First-principles data

orthorhombic ScHf2NiIr2Al3 in Amm2 was studied in r²SCAN, where its V/N equals 16.5 Å³/atom. Within r²SCAN+rVV10, trigonal Y3Bi2S in P-3m1 is found to have an interband part of Im ε(ω) at a photon energy of 0.5 eV of 3.1, an interband part of Im ε(ω) at a photon energy of 0.75 eV of 21, an interband part of Im ε(ω) at a photon energy of 1 eV of 16, an interband part of Im ε(ω) at a photon energy of 1.25 eV of 7.9, an interband part of Im ε(ω) at a photon energy of 1.5 eV of 6.6 and an interband part of Im ε(ω) at a photon energy of 2 eV of 11. BaCa5Te6 in C2/m was studied in r²SCAN+rVV10, where its nearest-neighbour bond length d(Ca–Te) equals 3.10 angstrom and its nearest-neighbour bond length d(Ba–Te) equals 3.37 angstrom. Within r²SCAN, tetragonal FePt12Ga3 in P4/mmm is found to have a mean atoms-in-molecules (AIM) charge on Fe of 1.07 e, a mean atoms-in-molecules (AIM) charge on Pt of -0.34 e and a mean atoms-in-molecules (AIM) charge on Ga of 0.99 e. tetragonal Ti3WC4 in I4/mmm was studied in r²SCAN, where its real part of the dielectric function at 633 nm equals 6.4 and its imaginary part of the dielectric function at 633 nm equals 9.8. tetragonal CuAgZn2 in P4/mmm was studied in r²SCAN, where its E_f equals -0.07 eV/atom. orthorhombic Hf3Co6P5 in Pmmn was studied in r²SCAN, where its net magnetization equals 0.049 T and its spin polarization at the Fermi level equals 20 %. Within r²SCAN, tetragonal Pd3PtAu4 in I4/mmm is found to have a mean atoms-in-molecules (AIM) charge on Pd of 0.09 e, a mean atoms-in-molecules (AIM) charge on Pt of -0.13 e and a mean atoms-in-molecules (AIM) charge on Au of -0.04 e. Within r²SCAN, CaLa2Mg6 in P6/mmm is found to have a La quadrupolar coupling constant CQ (absolute value) of 87.4 MHz, a highest La NQR frequency of 18.7 MHz, a Mg-site Vzz of 1.08 ×10²¹ V/m², a Mg-site field-gradient asymmetry parameter of 0.58, a Mg quadrupolar coupling constant CQ (absolute value) of 5.19 MHz and a highest Mg NQR frequency of 1.47 MHz. half-Heusler ZrNiPb was studied in r²SCAN, where its energy separation between the two highest valence bands equals 0.00 eV. Within r²SCAN, orthorhombic SrMg10Pd2 in Fmmm is found to have a free-carrier plasma energy without interband screening of 4.70 eV, a smallest eigenvalue of the unscreened plasma frequency tensor of 4.47 eV, a lowest plasmon energy of 10.02 eV, a plasmonic figure of merit −ε′/ε″ at 633 nm of 1.3, an αs (opaque sample) of 21 % and a daylight transmission at 10 nm thickness of 32 %. hexagonal Rb3TcF8 in P63mc was studied in r²SCAN, where its m* of holes parallel to the (001) plane equals 46 mₑ. hexagonal TaRu7 in P-6m2 was studied in r²SCAN, where its n(Ta 5d) per atom summed over filled states equals 3.8, its band center ε_5d − EF of occupied Ta states equals -2.77 eV, its n(Ru 4d) per atom summed over filled states equals 7.2 and its band center ε_4d − EF of occupied Ru states equals -2.90 eV. Within r²SCAN, monoclinic Ti2V2Al in C2/m is found to have an E_f of -0.17 eV/atom. Within r²SCAN, cubic MgNbRhIr in F-43m is found to have a theoretical band gap including spin-orbit coupling of 0.00 eV. orthorhombic Sc6Au5In in Immm was studied in r²SCAN, where its V/N equals 19.8 Å³/atom.